Calculated properties

Within DFT (PBEsol), ordered CsMgBr₁.₅I₁.₅ (Pm) is found to have a lattice constant a of 7.830 Å, a lattice constant b of 6.707 Å, a c-axis length of 7.870 Å and a ∠(a, c) of the conventional cell of 118.8 °. the MoRu(11-20) surface (P-6m2) (5.5 Å thick) was studied in DFT (PBE), where its surface energy equals 2.64 J/m2.